Computed values

monoclinic AgZnPS2O2 (C2) was studied in HSE06, where its cell parameter a equals 7.502 Å, its cell parameter along the b axis equals 8.511 Å, its lattice parameter c equals 5.165 Å, its D_calc equals 3.888 g cm⁻³, its mean nearest-neighbor separation equals 1.884 Å and its β (conventional cell) equals 128.9 °.